Calculated properties

compound; symmetry; system; method; remark; formation enthalpy [eV]
NaBi2TaO6; R3; neutral Ta vacancy, 40-atom cell, from the pure elements; r²SCAN+rVV10; doubtful: it includes the strain energy of another functional's geometry; 14.1
Cd4Se3Te; Amm2; neutral Se vacancy (site 2 of 2), 32-atom cell, from the pure elements; PET-OMat-S (machine-learned potential); -; 2.5
AlAuHf; P-6m2, no. 187; Va_Al^×, 36-atom cell, from the pure elements; WC; doubtful: it includes the strain energy of another functional's geometry; 2.6
Mg6TiO8; Fm-3m; neutral Ti interstitial, 30-atom cell, from the pure elements; SevenNet-l3i5+D3(BJ) (machine-learned potential); -; 0.3
Sn2PdZr6; P31m, no. 157; Va_Sn^×, 27-atom cell, from the pure elements; SevenNet-l3i5 (machine-learned potential); -; 2.9
Nb3TaHf3C7; Cm, no. 8; Va_C^× (site 7 of 7), 42-atom cell, from the pure elements; r2SCAN; -; 0.1
Zn2NbHf; P4/mmm, no. 123; Va_Hf^×, 32-atom cell, from the pure elements; PBEsol; -; 2.6
AlAgMo3Nb3; R3, no. 146; Nb_Mo^×, 32-atom cell, from the pure elements; PBEsol; -; 0.0
HfZrSn2S8; P2/m; neutral Sn vacancy (site 2 of 2), 24-atom cell, from the pure elements; SCAN+rVV10; doubtful: it includes the strain energy of another functional's geometry; 4.6
GaY4TeSe2; P2/m, no. 10; Va_Se^× (site 2 of 2), 32-atom cell, from the pure elements; HSE06; doubtful: it includes the strain energy of another functional's geometry; 4.6
LuYLa2O6; R3, no. 146; Y_La^× (site 1 of 2), 30-atom cell, from the pure elements; PET-OMat-S (machine-learned potential); -; -0.3
SrLaAuIn; F-43m; neutral In vacancy, 32-atom cell, from the pure elements; HSE06; doubtful: it includes the strain energy of another functional's geometry; 0.7
Ta4NbV3C4; P3m1; neutral C interstitial, 48-atom cell, from the pure elements; r2SCAN; -; -0.7
InAl3As4; P3m1; neutral Al-on-In antisite, 32-atom cell, from the pure elements; PBEsol+D3; doubtful: it includes the strain energy of another functional's geometry; -0.6
Rh3Ir3Ti2; P-6m2, no. 187; Ir_Rh^×, 24-atom cell, from the pure elements; PBEsol; -; -0.1
ZrLa2O5; Cmcm, no. 63; Va_O^× (next to 3 La and 1 Zr), 32-atom cell, from the pure elements; PBEsol; -; 6.5
Zn4Ag4Au5; P-1, no. 2; Au_Ag^×, 26-atom cell, from the pure elements; LDA; doubtful: it includes the strain energy of another functional's geometry; -0.2
In12ScSr3; P4/mmm, no. 123; Sr_i^×, 32-atom cell, from the pure elements; PBEsol; -; 0.8
Mo4V5; I4/mmm, no. 139; N_i^×, 27-atom cell, Mo-rich; PBEsol; -; -2.2
RuOsTe4; P2/m; neutral Ru vacancy, 24-atom cell, from the pure elements; r2SCAN; -; 2.1
BiPt9Hf2; P4/mmm, no. 123; Va_Pt^× (site 1 of 4), 24-atom cell, from the pure elements; optPBE-vdW; doubtful: it includes the strain energy of another functional's geometry; 0.2
BiCsSTe; R3m, no. 160; Va_Cs^×, 28-atom cell, from the pure elements; HSE06; doubtful: it includes the strain energy of another functional's geometry; 3.0
NiPtZr2Ge4; Pm, no. 6; Pt_Ni^×, 32-atom cell, from the pure elements; r2SCAN; doubtful: it includes the strain energy of another functional's geometry; -0.5
Rb2H2SeO2Cl4; Cmc2_1, no. 36; Va_H^× (site 1 of 2), 44-atom cell, from the pure elements; MACE-MPA-0+D3(BJ) (machine-learned potential); -; 3.0